First-principles data

Compound	Case	Method	Remark	Minimum bond distance r_min(Ga–O) [Å]	d_max(Ga–O) [Å]
bare β-Ga2O3(010)	surface Ga atom (bonded to 4 O; level with the adsorbate-free surface's top heavy atom; one of 2 alike) beside intact adsorbed acetic acid, coverage 0.73 per nm²	r2SCAN+rVV10	the surface is metastable, as it has a lower form; at best metastable, as a reacted form is lower; a bond of the surface opens	1.76	1.94